[a learned potential, harmonic, on a structure that the potential relaxed and DFT didn't] GeReS₃ in P2₁/c, element: Ge: MLIP-predicted lowest ω_opt(Γ) (< 0 if imaginary) = 24 cm^-1, highest Γ-point phonon frequency without LO-TO splitting (machine-learning potential) = 452 cm^-1, MLIP-predicted frequency of the softest cell-doubling mode (negative for an unstable mode) = 17 cm^-1, largest imaginary phonon frequency from a machine-learning potential (given as negative, 0 if none) = 0 cm^-1, maximum phonon frequency (machine-learning potential) = 452 cm^-1, MLIP-predicted mean phonon wavenumber = 247 cm^-1
[PET-MAD, harmonic, on a structure that the potential relaxed and DFT didn't] InRhTiO5 in P21/c: MLIP-predicted lowest ω_opt(Γ) (< 0 if imaginary) = 61 cm^-1, highest Γ-point phonon frequency without LO-TO splitting (machine-learning potential) = 907 cm^-1, MLIP-predicted frequency of the softest cell-doubling mode (negative for an unstable mode) = 38 cm^-1, largest imaginary phonon frequency from a machine-learning potential (given as negative, 0 if none) = 0 cm^-1, maximum phonon frequency (machine-learning potential) = 931 cm^-1, MLIP-predicted mean phonon wavenumber = 366 cm^-1
[PET-MAD, harmonic, on a structure that the potential relaxed and DFT didn't] Y2MoN3 in C2/m: MLIP-predicted lowest ω_opt(Γ) (< 0 if imaginary) = 123 cm^-1, highest Γ-point phonon frequency without LO-TO splitting (machine-learning potential) = 835 cm^-1, MLIP-predicted frequency of the softest cell-doubling mode (negative for an unstable mode) = 60 cm^-1, largest imaginary phonon frequency from a machine-learning potential (given as negative, 0 if none) = 0 cm^-1, maximum phonon frequency (machine-learning potential) = 837 cm^-1, MLIP-predicted mean phonon wavenumber = 312 cm^-1
[PET-MAD, harmonic, on a structure that the potential relaxed and DFT didn't] Li₃In₂Se₄F in Cm: MLIP-predicted lowest ω_opt(Γ) (< 0 if imaginary) = 8 cm^-1, highest Γ-point phonon frequency without LO-TO splitting (machine-learning potential) = 594 cm^-1, MLIP-predicted frequency of the softest cell-doubling mode (negative for an unstable mode) = 4 cm^-1, largest imaginary phonon frequency from a machine-learning potential (given as negative, 0 if none) = 0 cm^-1, maximum phonon frequency (machine-learning potential) = 640 cm^-1, MLIP-predicted mean phonon wavenumber = 206 cm^-1
[PET-OMat, harmonic, on a structure that the potential relaxed and DFT didn't] SrCa₄Si₂ in I4/mmm: MLIP-predicted lowest ω_opt(Γ) (< 0 if imaginary) = -29 cm^-1, highest Γ-point phonon frequency without LO-TO splitting (machine-learning potential) = 271 cm^-1, MLIP-predicted frequency of the softest cell-doubling mode (negative for an unstable mode) = -56 cm^-1, largest imaginary phonon frequency from a machine-learning potential (given as negative, 0 if none) = -56 cm^-1, maximum phonon frequency (machine-learning potential) = 271 cm^-1